Formula; Space group; Method; Result
Mg2NbRh5B2; P4/mbm; DFT (r2SCAN); "magnesium electric field gradient (V_zz) -0.15 ×10²¹ V/m²; Mg quadrupolar asymmetry parameter η_Q 0.20; modulus of the magnesium nuclear quadrupole coupling e²Qq/h 0.703 MHz; highest ν_NQR(Mg) 0.209 MHz; niobium electric field gradient (V_zz) -6.61 ×10²¹ V/m²; Nb quadrupolar asymmetry parameter η_Q 0.00"
SrLa2B18; P4/mmm; DFT (r2SCAN); electronic density of states at the Fermi level N(E_F) 0.094 per eV per atom
ScCu2; I4/mmm; DFT (r2SCAN); "unscreened Drude plasma energy 4.69 eV; minimum Drude plasma frequency over polarization directions 4.11 eV; lowest bulk plasmon energy 12.83 eV; solar absorptance of an opaque sample 49 %; daylight transmittance of a 10 nm film 29 %; hyperbolic spectral bandwidth Δ(ħω) 0.00 eV"
Na5Os3O12; P31m; DFT (r2SCAN); "mean Bader charge on sodium atoms 0.90 e; mean Bader charge on osmium atoms 2.54 e; mean Bader charge on oxygen atoms -1.01 e"